Q: What does DFT (PBEsol) give for tetragonal HfPdGa2 in P4/mmm?
A: The formation energy per atom is -0.59 eV/atom.

Q: What does SevenNet-l3i5+D3(BJ) (machine-learned potential) give for SeO2 in P41212?
A: The formation energy per atom is -0.69 eV/atom.
As measured, SeO2 (P42/mbc) has a formation enthalpy of -230 kJ/mol, or -0.795 eV/atom (298 K).

Task: estimate the DFT (PBEsol) result for orthorhombic Mn2FeNi in Pmm2.
Answer: formation energy per atom -0.01 eV/atom

Q: What does HSE06 hybrid DFT give for rhombohedral lutetium sesquiselenide in R-3c?
A: The formation energy per atom is -2.04 eV/atom.

Task: estimate the HSE06 hybrid DFT result for orthorhombic SrNbNO2 in Ima2.
Answer: formation energy per atom -2.42 eV/atom

Task: estimate the SevenNet-l3i5+D3(BJ) (machine-learned potential) result for rhombohedral Bi3SbSe2Te4 in R3m.
Answer: formation energy per atom -0.27 eV/atom

Q: What does r2SCAN meta-GGA give for TaWSiC3 in P3m1?
A: The formation energy per atom is 0.13 eV/atom.

Task: estimate the MACE-MPA-0 (machine-learned potential) result for Pb3Cd2S3Te2 in R3m.
Answer: formation energy per atom -0.44 eV/atom